Q: What does HSE06 ΔSCF on r2SCAN geometries give for an O atom (of a hydroxyl; neighbours Ga at 1.88 Å (which has 4 O), In at 2.23 Å (6 O); H at 0.992 Å; 0.99 Å from the defect) at interstitial H (charge +1; as a hydroxyl; nearest metals Ga at 2.5 Å, Ga at 2.5 Å, In at 2.8 Å, In at 2.8 Å and Ga at 3.2 Å) in amorphous InGaZnO4 (remark: a learned potential made the glass; includes a lasting rearrangement of the glass; without the cell's charged background, about 0.2 eV higher per unit of positive charge)?
A: The core-level O 1s binding-energy shift (relative to its element's mean in the defect-free film) is 0.71 eV.